DFT results

| Formula | Symmetry | Method | Remark | Enthalpy of formation [eV atom⁻¹] |
|---|---|---|---|---|
| trigonal Pt$_{2}$HfS$_{6}$ | P$\bar{3}$1m, trigonal | MACE-MPA-0+D3(BJ) (machine-learned potential) | - | -0.8 |
| tetragonal AlIrTiCa | P4$_{2}$22, tetragonal | BLYP | doubtful: it includes the strain energy of another functional's geometry | -0.4 |